First-principles data

Q: What does PBE give for Ga substituting for Si (site 1 of 3) in SnSi3Ge4 [R3m] (1 in 12)?
A: The substitution energy is -0.22 eV.

Q: What does PW91 give for Si substituting for P in BaZrP2O8 [P-3m1] (1 in 6) (remark: doubtful: it includes the strain energy of another functional's geometry)?
A: The substitution energy is 1.40 eV.

Task: estimate the LDA result for the Zr_{Ta} defect in rhombohedral YTaC2 [No. 166] (1/7 substitution).
Answer: D(E) averaged from about 0.4 eV below to about 0.4 eV above E_F 0.203 states/eV per atom

Q: What does PW91 give for the (11-20) surface plane of hexagonal GaVC2 [No. 186] (8.3 Å thick film) (remark: doubtful: it includes the strain energy of another functional's geometry)?
A: The specific surface energy is 1.82 J m⁻².

Q: What does PBE give for the (111) surface plane of vacancy-ordered double perovskite cesium hexachlorotungstate(IV) [No. 225] (12.2 Å thick film)?
A: The specific surface energy is 0.06 J m⁻².

In the lab, ZnS (cubic, F-43m) shows an electron affinity of 3.9 eV (298 K).
Task: estimate the HSE06@PBE result for the (11-20) surface of wurtzite ZnS [P63mc] (5.8 Å film).
Answer: electron affinity 3.23 eV

Task: estimate the HSE06 result for the neutral Va_{Al} defect in monoclinic ordered Sc0.75Al0.25N [No. 12] (supercell of 32 atoms) (remark: doubtful: the moment doesn't fit the electron count, so bands are partly filled on this k-mesh).
Answer: theoretical largest energy gap near the Fermi level 1.087 eV, theoretical E_gap (HOMO-LUMO) 0.000 eV, net μ_spin per cell 2.248 μ_B and maximum spin magnetic moment on a single atom 0.310 μ_B

Q: What does revPBE+D3 give for the neutral Va_{Bi} defect (next to 4 S and 1 Te) in monoclinic Bi2Sb2S3Te3 [No. 8] (supercell of 30 atoms) (remark: doubtful)?
A: The net μ_spin per cell is 0.001 μ_B and the maximum spin magnetic moment on a single atom is 0.000 μ_B.

Q: What does PET-OMAD-S (machine-learned potential) give for cubic ordered Al0.75Ga0.25As [No. 221]?
A: The Hill shear modulus is 28.54 GPa, the modulus of elasticity (Hill average) is 76.86 GPa and the mixing enthalpy with respect to Fm-3m AlAs and Fm-3m GaAs is 1.451 meV atom⁻¹.

Task: estimate the PBE result for a two-dimensional structure of ordered GeTe0.5Se0.5.
Answer: ionization potential (IP) 4.35 eV

Task: estimate the PBE+D3(BJ) result for CaGa2 [P63/mmc].
Answer: D(E) averaged from about 0.4 eV below to about 0.4 eV above E_F 0.156 states/eV per atom

Q: What does PBE give for the (010) surface of WMoGe2Si2 [Amm2] (4.6 Å film)?
A: The work function is 4.45 eV.

Task: estimate the PBEsol result for In2AlGaAsSb3 [Amm2].
Answer: calculated density 5.275 g cm⁻³, average nearest-neighbor distance 2.631 angstrom, a-axis lattice constant 4.389 angstrom, b lattice parameter 8.829 angstrom, lattice constant c 12.45 angstrom and average distance from Ga to its 4 nearest neighbors 2.629 angstrom

Q: What does r2SCAN+D3(BJ) give for orthorhombic In2NAs [No. 26] (remark: doubtful: it includes the strain energy of another functional's geometry)?
A: The ΔE_f is -0.12 eV/atom.

Task: estimate the PET-OMat-S (machine-learned potential) result for rhombohedral RuNi [No. 166].
Answer: ΔE_f 0.17 eV/atom

Task: estimate the PBEsol result for the W_{Ta} defect in tetragonal TaCd3 [No. 123] (+0.5% biaxial strain in the (001) plane, 1/8 doping).
Answer: D(E) averaged from about 0.4 eV below to about 0.4 eV above E_F 0.365 states/eV per atom

Task: estimate the HSE06@PBE result for monoclinic SnSi2O6 [No. 5].
Answer: theoretical largest energy gap near the Fermi level 5.064 eV and theoretical E_gap (HOMO-LUMO) 5.064 eV

Q: What does r2SCAN+rVV10 give for a two-dimensional structure of rhombohedral antimony tritelluride [No. 166] (2 monolayers)?
A: The electron affinity is 4.26 eV.

Task: estimate the r2SCAN result for the (0001) surface of Au2Cu [P-3m1] (13.4 Å film) (remark: doubtful: it includes the strain energy of another functional's geometry).
Answer: specific surface energy 0.76 J m⁻²

Task: estimate the PBEsol result for the neutral Va_{Cs} defect in tetragonal CsAgF3 [No. 140] (pure-element reservoirs, 30-atom supercell).
Answer: formation energy E_f 4.93 eV

Task: estimate the SevenNet-0 (machine-learned potential) result for the neutral Ti_{i} defect in tetragonal HfZr2TiO8 [No. 111] (pure-element reservoirs, 24-atom supercell).
Answer: formation energy E_f 1.91 eV

Q: What does vdW-DF give for a sheet of NbS2 [P-3m1] (2 layers)?
A: The work function is 5.43 eV.

Q: What does r2SCAN give for cubic BaSrZrTiO6 [No. 216]?
A: The effective mass of electrons is 0.67 m_0.

Q: What does PBE give for the (110) surface of NbP [I41md] (10.6 Å film)?
A: The work function is 3.99 eV.

Q: What does HSE06 give for a slab model of the (001) surface of titania (≈9-Å-thick layer)?
A: The ionization potential (IP) is 7.62 eV.

Q: What does PBE give for cubic PdTeSe [No. 198] (remark: doubtful: it includes the strain energy of another functional's geometry)?
A: The mixing enthalpy with respect to Pa-3 PdTe2 and Pa-3 PdSe2 is 6.903 meV atom⁻¹.

In experiments on Ta (Im-3m), the mean surface energy is 2.5 J/m² (solid at melting point).
Q: What does PBE give for the (111) surface plane of bcc tantalum metal (6.6 Å thick film) (remark: doubtful: it includes the strain energy of another functional's geometry)?
A: The specific surface energy is 2.83 J m⁻².

Q: What does PBE+D3(BJ) give for PtTeSe [P3m1]?
A: The calculated density is 10.20 g cm⁻³, the average nearest-neighbor distance is 2.610 angstrom, the average distance from Se to its 3 nearest neighbors is 2.587 angstrom and the average distance from Te to its 3 nearest neighbors is 2.655 angstrom.

Q: What does PBEsol give for the (11-20) surface of CdPb [R-3m] (6.8 Å film)?
A: The average nearest-neighbor distance is 2.995 angstrom, the z_max − z_min of the slab's atomic positions is 4.864 angstrom and the shortest interatomic distance is 2.976 angstrom.

Task: estimate the SevenNet-0 (machine-learned potential) result for the (10-10) surface of Sc2YN3 [P-3m1] (8.5 Å film).
Answer: specific surface energy 2.45 J m⁻²

Task: estimate the r2SCAN result for tetragonal ScZrTiTaO8 [No. 82].
Answer: theoretical bandgap energy 3.16 eV

Q: What does r2SCAN give for C substituting for N (site 5 of 8) in GeSi5N8 [Pm] (12.5% C)?
A: The a-axis lattice constant is 7.736 angstrom, the b lattice parameter is 2.971 angstrom, the lattice constant c is 7.767 angstrom, the average distance from the impurity site to the 3 nearest atoms is 1.804 angstrom and the volume change per atom is 2.710 %.